First-principles data

With LC-ωPBE-D3(BJ)/SMD//B3LYP-D4, we obtain for NH3-mediated hydrolytic cleavage of the Si–H bond of Si(OH)3-H in water (with 3 extra explicit water molecules and 1 M etchant, via an associative route) (remark: this method missed its lab check) a ΔGPC relative to isolated reactants (T = 25 °C) of -56.7 kJ mol⁻¹. With ωB97M-V/C-PCM//B3LYP-D4, we obtain for aqueous-phase Si–C bond cleavage by H2O in SiF3-CH(SiH3)2 (SiC or SiCO cluster model) (neat H₂O, associative path, 3 added explicit H₂O) (remark: this method missed its lab check; a structure keeps a stray imaginary mode) a ΔGPC relative to isolated reactants (T = 25 °C) of -44.3 kJ mol⁻¹. With LC-ωPBE-D3(BJ)/SMD//B3LYP-D4, we obtain for the aqueous cleavage of the Si-N bond of Si(OH)3-NHSiH3 (a cluster model of silicon nitride) by HF2⁻ (2 further explicit waters, etchant at 1 mol/L, associative path) (remark: this method missed its lab check) a ΔGPC relative to isolated reactants (T = 25 °C) of -20.4 kJ mol⁻¹. With ωB97M-V/SMD//B3LYP-D4, we obtain for the cleavage of the Si–Si bond in the Si cluster model SiH(SiH3)2-SiH3 by aqueous OH⁻ (with 4 extra explicit water molecules and 1 M etchant, via an associative route) (remark: this method missed its lab check) a ΔGPC relative to isolated reactants (T = 25 °C) of -62.1 kJ mol⁻¹. With PBE0-D3(BJ)/SMD//B3LYP-D4, we obtain for Hf–O bond cleavage by H3PO4 in the hafnium silicate cluster model Hf(OSiH3)2(OH)-OSiH3 in aqueous solution (3 added explicit waters, c(etchant) = 1 mol/L, via initial addition of the new group to the metal) (remark: this method missed its lab check; includes the metal's uptake of water; the metal may hold too few waters; forms with a further bridge, which can be much lower, were left out) a ΔGPC relative to isolated reactants (T = 25 °C) of -50.3 kJ mol⁻¹.